Calculated properties

Compound  Symmetry  Case  Theory  Remark  Result
CuPd2  I4/mmm  (101) face, film thickness 13.2 Å  DFT-PBEsol  -  surface energy 1.95 J/m2
Mg2Sr3Zn7  C2/m  (100) face, film thickness 9.3 Å  SG4  -  work function 2.96 eV
F2NpO2  R-3m  sheet, thickness of 2 layers  r²SCAN+D3(BJ)  -  net moment 0.20 μB/atom
Co2Fe6NiPt  P4mm  -  DFT-HSE06  -  energy of formation -0.32 eV/atom
N5OY8  Cmmm  -  TM  -  density of states within about 0.4 eV of the Fermi level 0.406 states/eV per atom
AgAu3La4  Pm  -  SevenNet-l3i5 (machine-learned potential)  -  volume 28.4 Å³/atom
MnVSe3  Pm  neutral Se vacancy (next to 3 V), 30-atom cell  rVV10  -  density of states within about 0.4 eV of the Fermi level 0.688 states/eV per atom; net spin moment of the cell 0.012 μB; largest spin moment on one atom 3.223 μB
TaW5Mo6  Immm  (001) surface, 6.7 Å film  r²SCAN+SOC  -  density of states within about 0.2 eV of the Fermi level 0.802 states/eV per atom
Mg2Pd5Y  I4/mmm  Mg-site Sn (Sn_Mg), site fraction 1/8  DFT-r2SCAN  -  density of states within about 0.4 eV of the Fermi level 0.314 states/eV per atom
NiAs-type PtSn  P6_3/mmc  Pt-site Si (Si_Pt), site fraction 1/16  DFT-PBEsol  doubtful  substitution energy 1.85 eV
F6LuRb3  C2/m  (010) face, film thickness 13.1 Å  DFT-r2SCAN  -  surface energy 0.26 J/m2
CaB4O7  Pmn21  -  r²SCAN+D3(BJ)-ATM  -  calculated widest gap near the Fermi level 7.146 eV; calculated gap between filled and empty levels 7.146 eV
MoSe4W  R3m  neutral Mo vacancy (V_Mo), 24-atom cell, chemical potentials of the pure elements  DFT (LDA)  doubtful: it includes the strain energy of another functional's geometry  defect formation energy 5.20 eV
GaAl2PSb2  P3m1  -  DFT-PBEsol  -  calculated gap between filled and empty levels 0.179 eV
Ag4Cu3  I4mm  (100) surface, 5.6 Å film  PET-OMat-S (machine-learned potential)  doubtful: the cells may differ in a second way, such as a distortion that only some of them made, so their differences needn't come from the stated change  surface energy 0.99 J/m2
Co4CuNi  P-6  neutral Cu vacancy (V_Cu), simulation box of 36 atoms  DFT-r2SCAN  -  density of states within about 0.4 eV of the Fermi level 0.820 states/eV per atom; spin polarisation near the Fermi level -65.83 %; largest spin moment on one atom 2.021 μB
Pt16Si9Zn2  P1  two solute atoms near each other  DFT-PBEsol  -  density of states within about 0.4 eV of the Fermi level 0.226 states/eV per atom
Hf4Sc3Zr4  Immm  (110) face, film thickness 7.7 Å  PET-OMat-S (machine-learned potential)  -  surface energy 1.38 J/m2
HfCoNiGa  F-43m  (110) surface, 6.3 Å film  DFT-PBEsol  -  net moment 0.00 μB/atom
Nb3PdTi4  Pmmm  neutral Nb vacancy (V_Nb) (site 2 of 2), simulation box of 32 atoms  DFT-r2SCAN  -  density of states within about 0.4 eV of the Fermi level 1.265 states/eV per atom
MgTi4N5  Immm  (010) surface, 4.2 Å film  DFT-HSE06  -  calculated band gap 0.00 eV
NbPtS8Sn2  P2/m  sheet, thickness of 2 layers  r²SCAN+D3(BJ)+SOC  doubtful  work function 5.66 eV
Hf3FeCo2  P-3m1  neutral Fe vacancy, 36-atom cell  DFT-r2SCAN  -  density of states within about 0.4 eV of the Fermi level 0.474 states/eV per atom; spin polarisation near the Fermi level 41.18 %; net spin moment of the cell 11.42 μB; largest spin moment on one atom 1.370 μB
CuHfSn  I4/mmm  -  OFR2  -  density of states within about 0.4 eV of the Fermi level 0.374 states/eV per atom
Al3FeIr4  P4/mmm  -  r²SCAN+rVV10  -  density of states within about 0.4 eV of the Fermi level 0.472 states/eV per atom; spin polarisation near the Fermi level -42.86 %; largest spin moment on one atom 3.440 μB
AlCrF6  R-3  Al-site Cd (Cd_Al), site fraction 1/4  DD-r²SCANH  -  calculated widest gap near the Fermi level 6.630 eV; calculated gap between filled and empty levels 0.000 eV; net spin moment of the cell 11 μB; largest spin moment on one atom 2.613 μB
Ca2PSb2Sc2  I4/mmm  (100) face, film thickness 9.7 Å  MACE-MPA-0 (machine-learned potential)  -  surface energy 0.65 J/m2
SrGaSi  P-6m2  Al substituting for Ga, 1 in 8  DFT-r2SCAN  -  density of states within about 0.4 eV of the Fermi level 0.336 states/eV per atom
NiCu2Sn4  R-3m  Fe substituting for Cu, 1 in 8  DFT-r2SCAN  -  lattice constant a 4.212 Å; lattice constant c 26.54 Å; mean distance from the doped site to its 8 nearest neighbours 2.696 Å; change in volume per atom -0.045 %
AlPt5  C2/m  (100) face, film thickness 11.5 Å  EAM (force field)  -  surface energy 2.41 J/m2
Al3HfNiRh2Zr2  Amm2  -  DFT-PBEsol  -  calculated band gap 0.00 eV
SnGeSe2  Cm  neutral Se interstitial, 48-atom cell, from the pure elements  DFT-PBEsol  -  defect formation energy 1.72 eV